Calculated properties

Q: What does LAK ΔSCF on r²SCAN geometries give for an In atom (with a share of the trapped electrons; neighbours O at 2.10, 2.19, 2.19 and 2.20 Å; nearest metal In at 2.80 Å; 3.04 Å from the defect) at interstitial H (charge -1; as a hydroxyl; nearest metals Zn at 2.5 Å, In at 2.7 Å, Ga at 2.9 Å, In at 3.0 Å and In at 3.0 Å) in InGaZnO4 quenched into the amorphous state at 270 K ps⁻¹ (remark: not checked against measurements; a learned potential made the glass; it may ionize in a larger cell; metals trap two of the electrons, and in HSE06 such forms are almost never as stable as charge +1; without the cell's charged background, about 0.2 eV higher per unit of positive charge)?
A: The EB(In 3d) − ⟨EB(In 3d, defect-free film)⟩ is -0.81 eV.